DFT results

Crystal; Space group; Case; Functional; Remark; Result
Ca₂Ni₃O₈ (calcium nickel oxide); C2/m; hole-type charge carriers; HSE06+SOC; -; "maximum PF/τ at 300 K 10 ×10¹⁰ W/(m K² s); maximum PF/τ at 600 K 16 ×10¹⁰ W/(m K² s); maximum PF/τ at 900 K 20 ×10¹⁰ W/(m K² s)"
Ba₃Mg₂Sb₄ (barium magnesium antimonide); C2/m; hole-type charge carriers; r2SCAN+SOC; The undoped crystal's own electrons and holes change the coefficient by 10 μV/K or more up to 10²⁰ per cm³ at 300 K, up to 10²⁰ at 600 K and up to 10²⁰ at 900 K, and the second set's often at heavier doping and lower temperature too. Those values, of which some even have their sign reversed, hang on the overlap, and on giving electrons and holes the same relaxation time. r2SCAN can close a real gap. HSE06 gives these bands no gap; maximum PF/τ at 900 K 5.5 ×10¹⁰ W/(m K² s)
Y₂Mo₃O₁₂ (yttrium molybdate); Pba2; negative charge carriers (e⁻); r2SCAN+SOC; -; maximum PF/τ at 900 K 7.3 ×10¹⁰ W/(m K² s)
LaSb₅O₁₂; R-3m; hole-type charge carriers; HSE06+SOC; -; "maximum PF/τ at 300 K 20 ×10¹⁰ W/(m K² s); maximum PF/τ at 600 K 36 ×10¹⁰ W/(m K² s); maximum PF/τ at 900 K 42 ×10¹⁰ W/(m K² s)"